When Ru4CaP12 (space group Im-3) is calculated with HSE06, the computed E_gap is 0.00 eV.
When C6H9N15O4 (space group P-1) is calculated with HSE06, the computed E_gap is 2.30 eV.
We ran HSE06 on Na2PbTcCl8 (space group P2/m) and found that its computed E_gap is 1.84 eV.
When AlMg5Y6 (space group Cmmm) is calculated with r²SCAN, the computed E_gap is 0.00 eV.
When C18H34CoN4O14 (space group P-1) is calculated with HSE06, the computed E_gap is 4.10 eV.
We ran HSE06 on Zn2GeSiN4 (space group I-4) and found that its computed E_gap is 4.01 eV.
We ran HSE06 on C3H8CuN2O4 (space group P21/c) and found that its computed E_gap is 4.05 eV.
When SrLaMnO4 (space group I4mm) is calculated with HSE06, the computed E_gap is 0.00 eV.
We ran HSE06 on C12H16K2MgN12O16 (space group C2/m) and found that its computed E_gap is 6.13 eV.
When Ba2Ir3Sn5 (space group Ibam) is calculated with r²SCAN, the computed E_gap is 0.00 eV.
When SnZnTi4 (space group Pmmn) is calculated with r²SCAN, the computed E_gap is 0.00 eV.
When RhCaSrP (space group Amm2) is calculated with r²SCAN, the computed E_gap is 0.00 eV.